Simulation summary

Calculations on one F atom on free-standing monolayer h-BN, 21.8° tilt grain boundary (pentagons and heptagons, N–N bonds) (relaxed defect asymmetric between its two sides, one designated the upper) with transition-state theory on HSE06-D3(BJ) on r2SCAN+rVV10 geometries (remark: not checked against measurements; bonds of the sheet break open; the atom probably desorbs more easily than it passes; rough, by a factor of ten or more; no tunnelling) yield a log10 of the rate of crossing the barrier through the sheet in s⁻¹ (from where it lands from above, 25 °C) of -59.0 and a log10 of the rate of crossing the barrier through the sheet in s⁻¹ (from where it lands from above, 400 °C) of -19.1. With transition-state theory on r2SCAN+rVV10, we obtain for one H2S molecule on free-standing graphene with a ten-atom hole (two fused rings) whose 8 rim atoms each carry one H (remark: not checked against measurements; a lower path may be missing; rough, by a factor of ten or more; no tunnelling) a log10 of the rate of crossing the barrier through the sheet in s⁻¹ (per opening, from the gas at 1 bar, 25 °C) of -1.9, a log10 of the prefactor for crossing the barrier through the sheet in s⁻¹ (per opening, from the gas at 1 bar, 25 °C) of 4.0, a log10 of the rate of crossing the barrier through the sheet in s⁻¹ (per opening, from the gas at 1 bar, 400 °C) of 2.2 and a log10 of the prefactor for crossing the barrier through the sheet in s⁻¹ (per opening, from the gas at 1 bar, 400 °C) of 4.8.